amorphous SiO2 with 4.1 OH per nm², C atom (bonded to H, C and N; one of 2 alike) of intact adsorbed 1,3-dimethylimidazol-2-ylidene, coverage 0.69 per nm² by r2SCAN+rVV10 (remark: one small patch, and a learned potential made the glass; the surface is metastable, as it has a lower form; at best metastable, as a reacted form is lower) -> C-H bond distance 1.08 Å, length of the C–C bond 1.35 Å, C-N bond distance 1.38 Å, height relative to the topmost heavy atom of the surface before adsorption 2.3 Å
bare Ru(0001), C atom (bonded to 2 H, C and Al) of intact adsorbed AlEt3, coverage 0.99 per nm² by r2SCAN+rVV10 (remark: partly dissociated, with a bond stretched by over 18%) -> C-H bond distance 1.10 Å, length of the C–C bond 1.53 Å, C-Al bond distance 1.98 Å, height relative to the topmost heavy atom of the surface before adsorption 3.7 Å
Si(100)-(2×1) with the dangling bond of every dimer atom saturated by one H, C atom (in C4H10Al; bonded to 3 H and C; one of 2 alike) of the adsorbed product of the step Si-H* + AlEt3 → Si-AlEt2* + C2H6, θ = 0.85 nm⁻² by r2SCAN+rVV10 (remark: the product may have lower forms) -> C-H bond distance 1.09 Å, length of the C–C bond 1.53 Å, height relative to the topmost heavy atom of the surface before adsorption 3.8 Å